{"compound": "CsYIn₂Br₆", "space_group": "R3", "method": "r²SCAN", "lowest optical phonon at the zone centre (negative if imaginary) [cm⁻¹]": 29.10}
{"compound": "Rb2Sb2SSe3", "space_group": "P1", "method": "GGA-PBEsol", "static permittivity": 14.9}
{"compound": "InGaN2", "space_group": "P-4m2", "method": "r²SCAN", "bulk modulus [GPa]": 163}
{"compound": "HfFe₄Pd", "space_group": "F4̄3m", "system": "+2.25% shear strain between [110] and [001]", "method": "GGA-PBEsol", "calculated band gap [eV]": 0.00}
{"compound": "MgCdTeS", "space_group": "Pm", "system": "+1.8% shear strain between [001] and [010]", "method": "GW (G₀W₀@r²SCAN)", "calculated smallest direct gap [eV]": 2.248}
{"compound": "CsRbS₂", "space_group": "Imm2", "method": "GGA-PBEsol", "bulk modulus [GPa]": 15}
{"compound": "MgLa₂GaN", "space_group": "P4/mmm", "method": "GGA-PBEsol", "density of states within about 0.4 eV of the Fermi level [states/eV per atom]": 0.519, "highest zone-centre vibration of the computed cell [cm⁻¹]": 461.5}
{"compound": "Fe₃GaAl₂", "space_group": "P4/mmm", "system": "-3.6% biaxial strain in the (001) plane, other dimensions held", "method": "r²SCAN", "remark": "doubtful: it relaxed to a cell whose proportions differ from the given one's by over 8%", "net moment [μB/atom]": 0.62}
{"compound": "Sc2InAlN4", "space_group": "R-3m", "method": "HSE03", "calculated band gap [eV]": 2.34}
{"compound": "SiSn", "space_group": "Pmma", "method": "GGA-PBEsol", "bulk modulus [GPa]": 60}
{"compound": "Al₄N₃As", "space_group": "P3m1", "system": "at 3 GPa", "method": "PET-OMAD-S (machine-learned potential)", "remark": "without LO-TO splitting", "top optical phonon [cm-1]": 789}
{"compound": "GaAl₃P₂As₂", "space_group": "Pmm2", "method": "GW (G₀W₀@r²SCAN)", "calculated band gap [eV]": 2.19}
{"compound": "HfMo3S5Te3", "space_group": "P3m1", "method": "r²SCAN", "net moment [μB/atom]": 0.06}
{"compound": "Mg₅SeTe₄", "space_group": "I4̄m2", "system": "-3% biaxial strain in the (001) plane", "method": "r²SCAN", "volume [Å³/atom]": 31.5}
{"compound": "HfZr₃Se₆Te₂", "space_group": "P3m1", "system": "-1.5% biaxial strain in the (0001) plane", "method": "r²SCAN+D3(BJ)", "density of states within about 0.4 eV of the Fermi level [states/eV per atom]": 0.195, "energy relative to the unstrained cell [meV/atom]": 4.710, "mean in-plane stress, positive in tension [GPa]": -1.968}
{"compound": "Ca₂RhAgGa", "space_group": "Imm2", "system": "on the lattice of Ca2RhCuGa", "method": "HISS", "calculated band gap [eV]": 0.00}
{"compound": "Mg₂ScSn", "space_group": "P4/mmm", "system": "+2.4% biaxial strain in the (001) plane", "method": "SG4", "lowest optical phonon at the zone centre (negative if imaginary) [cm⁻¹]": 139.2}
{"compound": "Cs4I3F", "space_group": "Pm-3m", "method": "DFT-LDA", "mean electron mass [m_e]": 0.35}
{"compound": "Cu₃In", "space_group": "Pm3̄m", "method": "GGA-PBEsol", "phonon-limited resistivity at 300 K [μΩ cm]": 5.0}
{"compound": "Hf₄N", "space_group": "Pm3̄m", "system": "-1.5% uniaxial strain along [001]", "method": "SCAN+rVV10", "volume [Å³/atom]": 17.5}
{"compound": "SnP (tin monophosphide)", "space_group": "Cm", "method": "HSE", "remark": "doubtful", "calculated band gap [eV]": 0.24}
{"compound": "Ca₂AuN", "space_group": "R3m", "method": "r²SCAN", "remark": "doubtful", "hole mass (harmonic mean over directions) [m_e]": 3.198}
{"compound": "MgZr₃Ti₂", "space_group": "P4/mmm", "method": "EAM (force field)", "shear modulus (Hill average) [GPa]": 33.60, "Young's modulus (Hill average) [GPa]": 90.89, "elastic constant C11 [GPa]": 165.8, "elastic constant C12 [GPa]": 56.50, "elastic constant C13 [GPa]": 90.61, "elastic constant C33 [GPa]": 119.5}
{"compound": "GeIBr2", "space_group": "C2/m", "system": "at 2 GPa", "method": "r²SCAN+D3(BJ)", "volume [Å³/atom]": 32.8}
{"compound": "Li6PO5Br", "space_group": "F-43m", "method": "HSE", "energy of formation [eV/atom]": -2.29}
{"compound": "SiC (silicon carbide)", "space_group": "P6̄m2", "system": "+1% uniaxial strain along [11-20]", "method": "r²SCAN+rVV10", "remark": "doubtful: two programs disagree under rev-vdW-DF2", "mean lattice thermal conductivity at 300 K [W/(m K)]": 110.7, "lattice thermal conductivity across the c axis at 300 K [W/(m K)]": 163.3, "lattice thermal conductivity along the c axis at 300 K [W/(m K)]": 5.544, "mean lattice thermal conductivity at 300 K with a single isotope of each element [W/(m K)]": 113.8, "measured": "unstrained SiC (6H, P63mc): thermal conductivity 4.9 W/(cm K) (298 K), thermal conductivity 273 W/(m K) (single crystal, along c, 300 K, semi-insulating); unstrained SiC (α, P63mc): thermal conductivity 490 W/(m K) (in the basal plane)"}
{"compound": "Ca₂Ag₃In", "space_group": "Cm", "method": "r²SCAN", "lattice constant a [Å]": 10.77, "lattice constant b [Å]": 4.708, "lattice constant c [Å]": 7.381, "density [g/cm³]": 5.985, "mean distance to the nearest neighbour [Å]": 2.905, "mean distance from Ca to its 16 nearest neighbours [Å]": 3.495}
{"compound": "In₂GaP₃", "space_group": "P3m1", "system": "-1.5% biaxial strain in the (0001) plane", "method": "DFT-LDA", "calculated band gap [eV]": 0.55}
{"compound": "tetragonal SiS2", "space_group": "I-42d", "method": "HSE", "calculated smallest direct gap [eV]": 4.347}
{"compound": "Ba₂Mg₂SeS₃", "space_group": "Pmm2", "system": "+1% uniaxial strain along [001]", "method": "r²SCAN", "lowest optical phonon at the zone centre (negative if imaginary) [cm⁻¹]": 48.66, "mean electronic relative permittivity": 4.706, "long-wavelength refractive index (mean over directions)": 2.169}
{"compound": "CsYO2", "space_group": "R-3m", "method": "r²SCAN", "mean electron mass [m_e]": 0.47}
{"compound": "Be₆S₅O", "space_group": "P31m", "system": "+1.6% biaxial strain in the (0001) plane, other dimensions held", "method": "DFT-LDA", "calculated band gap [eV]": 3.71}